crystal & symmetry & method & remark & result \\
\hline
cubic Ni3AgN & #221 & hybrid DFT (HSE06) & without LO-TO splitting & top zone-centre optical mode 540 1/cm \\
HfTe2 & P-3m1 & WC & - & mean density of states in a window of roughly ±0.4 eV centred on EF 0.306 states/eV per atom \\